DFT results

Formula & Space group & Functional & Result \\
\hline
Li$_{3}$La$_{3}$W$_{2}$O$_{12}$ & Ia$\bar{3}$d & HSE06 & calculated band gap 4.73 eV \\
NaRuO3 & Pnma & r²SCAN & net magnetic moment 0.00 μB/atom \\
Y2AgGaO5 & P31m & HSE06 & calculated band gap 3.84 eV \\
Ba$_{3}$PtZrS$_{6}$ & C2/c & r²SCAN & density 5.10 g/cm³; energy above competing phases 43 meV/atom; cohesive energy 5.12 eV/atom \\